{"compound": "TaGa₃Ca₃Si₂O₁₄", "space_group": "P321", "method": "r2SCANh, of the electrons alone, at long wavelengths", "birefringence": 0.061, "optical refractive index": 1.778}
{"compound": "AlW₃V₄", "space_group": "Pmmm", "method": "DFT (PBEsol)", "ρ_calc [g/cc]": 11.49, "energy above the convex hull of competing phases [meV per atom]": 13, "DOS at the Fermi level [per eV per atom]": 0.67}
{"compound": "Ag₂Pd₅Th", "space_group": "I4/mmm", "method": "r2SCAN+rVV10", "magnetic moment per atom [μ_B/atom]": 0.00}
{"compound": "Lu₃Sb₅O₁₂", "space_group": "I4̄3m", "method": "G0W0@r2SCAN (with r2SCAN's spin-orbit coupling added)", "calculated lowest direct G₀W₀ quasiparticle gap including SOC [eV]": 4.90, "calculated direct QP gap minus fundamental QP gap (G_0W_0, SOC included) [eV]": 0.02}